DFT results

At the r2SCAN+rVV10 level, monoclinic ZrVTe4 (P2/m) shows a net magnetic moment μ of 0.00 Bohr magnetons per atom.